Computed values

compound  space group  case  theory  result
tetragonal SrGa4(112) surface  No. 139  -  r2SCAN meta-GGA  surface energy σ 0.69 J m⁻²
orthorhombic Sr2Pd5Zn4  No. 69  -  r2SCAN meta-GGA  magnetic moment per atom 0.00 μB per atom
hexagonal Zr35Al  No. 187  spin-unpolarized  r2SCAN meta-GGA  computed energy gap 0.00 eV
A15 Mo3Si(210) surface  -  -  GGA-PBEsol  surface energy σ 3.05 J m⁻²
Hg2CdTeSe2  Cmc21  -  HSE06 hybrid DFT  computed smallest valence-to-conduction band separation at the same k-point 0.46 eV; computed band gap with SOC 0.29 eV
orthorhombic ZnAlAsSe  No. 25  -  r2SCAN meta-GGA  bulk modulus B 68 GPa
orthorhombic NH4PbI3  No. 62  -  HSE06 hybrid DFT  computed energy gap 3.13 eV
chalcopyrite MgSnAs2  -  -  r2SCAN meta-GGA  V/N 27.6 Å³/atom
trigonal Ca7PbCu16S16(0001) surface  No. 164  -  r2SCAN meta-GGA  surface energy σ 0.41 J m⁻²
rhombohedral Mg2ZnWO6  No. 146  -  HSE06 hybrid DFT  computed smallest valence-to-conduction band separation at the same k-point 4.65 eV
orthorhombic Tb3NiSi2(201) surface  No. 62  -  r2SCAN meta-GGA  work function Φ 3.51 eV
rhombohedral Bi7Cd16GaSb8O48  No. 146  -  r²SCANh  computed band gap with SOC 2.95 eV; ρ_calc 7.83 g/cm³